First-principles data

According to r²SCAN, a trigonal F6HfIn2(10-13) slab [P-3m1] has a surface energy γ of 0.13 J m-2.